Si(111), with one OH on each top Si atom, reaction O-H* + SiMe3(NMe2) → O-SiMe3* + HNMe2 (first ligand exchange), 1.15 nm² cell
functional: ωB97M-V//r2SCAN+rVV10
remark: r2SCAN+rVV10 missed its lab check on barriers
activation energy from the adsorbed state: 0.43 eV
TS energy vs. separated reactants: -0.28 eV
activation energy of the reverse reaction starting from the adsorbed products: 1.02 eV
overall activation energy, largest rise from any state to a later one, with desorption included: 0.43 eV

bare α-Al2O3 (0001) substrate, Si atom (in C2H6FSi; bonded to F and 2 C, and to O of the surface) of reacted SiMe3F (split into C2H6FSi (on Al and O) and CH3 (on Al)), coverage 0.73 per nm²
functional: r2SCAN ΔSCF on r2SCAN+rVV10 geometries
remark: its lab check passed, but had no case like this; other products may be lower
Si 2p3/2 core-level binding energy (CLBE, from the surface's pre-adsorption vacuum level, aligned to one measured peak): 107.67 eV

Si-O bond rupture in the SiGe-oxide model cluster SiF3-OGe(OH)3 by the F⁻ anion in aqueous media, 3 further explicit waters, etchant at 1 mol/L, associative path
functional: LC-ωPBE-D3(BJ)/SMD//B3LYP-D4
remark: this method missed its lab check; the change with temperature is unreliable
log10 of the Eyring rate constant per bond (s⁻¹) at 80 °C and 1 M etchant: 7.2

gaseous Co(MeCp)(CO), name: carbonyl(methylcyclopentadienyl)cobalt
functional: ωB97M-V without VV10//ωB97X-D3(BJ)
dipole moment: 0.67 D

SiFCH3(a) → CH3(a) + SiF(a) on the Si-terminated (111) surface of TiSi2 with the C54 structure
functional: optB88-vdW//rev-vdW-DF2
remark: not checked against measurements
reaction energy E_rxn, non-interacting separate adsorbates: 0.61 eV

Cr_Zr defect in a free-standing 1T-ZrSe2 monolayer
functional: dielectric-dependent range-separated hybrid r2SCAN
remark: a shallow level, mostly set by the cell's size; depends on the cell's size; such values missed their lab check
acceptor ionization energy (0/-): 0.50 eV
(0/-) level's depth below the conduction band minimum: 1.32 eV
vacuum-referenced (0/-1) charge transition level: -5.99 eV

aqueous Ge-O scission with HCl as the etching species (GeH2(SiH3)-OH cluster for SiGe), 3 further explicit waters, etchant at 1 mol/L, its parts already together, associative path
functional: LC-ωPBE-D3(BJ)/SMD//B3LYP-D4
remark: this method missed its lab check
free energy of the pre-reaction complex with respect to the isolated reactants at 25 °C: 7.9 kJ/mol
ΔG‡(TS1) relative to separated reactants (Ge–Cl formation + 2 H transfers, 25 °C): 23.5 kJ/mol
G_rel of the intermediate (adduct, 25 °C, separated reactants as reference): -2.6 kJ/mol
relative free energy of the product complex (PC) at 25 °C, with the sum of the isolated reactants set to zero: -5.4 kJ/mol

OH-terminated amorphous HfO2 (6.7 OH nm⁻²), reaction O-H* + HfCp(OMe)3 → O-Hf(C5H5)(OMe)2* + MeOH (HfCp(OMe)3 = (cyclopentadienyl)trimethoxohafnium), 1.19 nm² cell
functional: optB88-vdW//r2SCAN+rVV10
remark: not checked against measurements; includes a surface proton's move; one patch of a glass that a learned potential made
energy change of reaction from isolated reactants to adsorbed products: -1.89 eV
reaction energy from the separated reactants to the separated products: -1.35 eV
product desorption energy: 0.54 eV

the gas-phase reaction Ru(hfac)2(CO)2 → Ru(hfac)2(CO) + CO, hfac: hexafluoroacetylacetonate
functional: r2SCAN-D4//PBE0-D3(BJ)
remark: the same calculation in ωB97M-V missed its lab check
heat of reaction, ΔH, at 298 K: 201.8 kJ/mol

CH2CCH dissociation into CH2 and CHC on the Si-terminated (011) surface of IrSi (lattice axes b < a < c)
functional: harmonic transition-state theory on r2SCAN+rVV10//rev-vdW-DF2
remark: the same calculation in rev-vdW-DF2 missed its lab check on barriers
log10 of the forward rate coefficient in s⁻¹ at 200 °C: -3.9
log10 of the forward rate coefficient in s⁻¹ at 300 °C: -0.8
log10 of the forward rate coefficient in s⁻¹ at 400 °C: 1.3
log10 of the reverse rate constant in s⁻¹ at 300 °C, per site at unit coverages: 1.9

pristine Ru(0001), RuO4 adsorbed on a full inhibitor layer of CF3COOH (bound by CF3COOH → C2O2F3* + ½ H2; 6.3 per nm²), 1.57 nm² cell
functional: r2SCAN+rVV10
remark: it binds more strongly between the inhibitors
d_min(Ru_molecule–F_inhibitor): 3.43 Å
height of the precursor's Ru relative to the undisturbed layer's topmost non-H atom: 2.7 Å
Bader charge of the adsorbate: 0.00 e

tetragonal (P42/nmc) Hf0.5Zr0.5O2:Al with Al at a cation-site fraction of 6.25% and compensating V_O at an O-site fraction of 1.56%, clamped to the polar phase's (111) plane at 0% biaxial strain, in its own lowest orientation, one quasi-random Hf15Zr15Al2O63 cell
functional: r2SCAN+rVV10
remark: not checked against measurements; the tetragonal cell is distorted, and is tetragonal only on average
smallest pseudocubic lattice constant: 5.066 Å
length of the middle pseudocubic axis: 5.076 Å
longest edge of the pseudocubic cell: 5.198 Å

α-cristobalite SiO2(101) with 4.9 single silanols per nm², O atom (in C8H14HfNO; bonded to C and Hf; accepting an H bond from O) of the adsorbed product of the step O-Hf(C5H5)(NMe2)2* + MeOH → O-Hf(C5H5)(NMe2)(OMe)* + HNMe2 (earlier: HfCp(NMe2)3 binds at O-H and loses NMe2 as HNMe2), coverage 0.61 per nm²
functional: r2SCAN on r2SCAN+rVV10 geometries
remark: the product may have lower forms
atoms-in-molecules (AIM) charge on O in the ground state: -1.21 e
final-state Bader charge of O, including the core-hole charge: -0.70 e
number of electrons gained by the adsorbate on core-hole formation from Bader analysis, which overestimates the charge transfer: 0.12

adsorbed cyclic CH2CH2CHCHCH on the HfN(100) surface exposing both Hf and N
functional: optB88-vdW//rev-vdW-DF2
remark: the same calculation in rev-vdW-DF2 missed its lab check; the program warned about an electronic state
formation energy referenced to gas-phase CH4 and H2: 3.72 eV

low-density amorphous InGaZnO4 (5.53 g/cm³) containing one interstitial N2 molecule, at a site beside a void where it rests at charge 0 as an N2 molecule, with N bonded to no metal, and N bonded to no metal, Fermi level at the conduction band minimum, against N2 gas
functional: HSE06 (relaxed in HSE06)
remark: a learned potential made the glass; not checked against measurements; without dispersion; one site in one model
defect formation energy E^f[X^q] for q = 0: 1.33 eV

Mo [Im-3m], shear displacement of 1/2[1-11] across the (110) slip plane, under 3% compressive strain along the plane's normal, counting the work against that constant stress
functional: r²SCAN
magnitude of the slip vector: 2.729 Å